DFT results

Calculations on the trigonal In$_{2}$AlPAs$_{2}$ (10$\bar{1}$0) surface [P$\bar{3}$m1, no. 164] (13.4 Å thick layer) with HSE06 hybrid DFT yield a calculated band gap E$_{g}$ of 0.00 eV.
Calculations on a substitutional manganese impurity at the germanium site (6-fold site) in tetragonal germanium(IV) nitride [I4$_{1}$/amd, no. 141] (substituted fraction x = 1/12) with GGA-PBEsol yield a substitution energy E$_{sub}$ of -0.53 eV.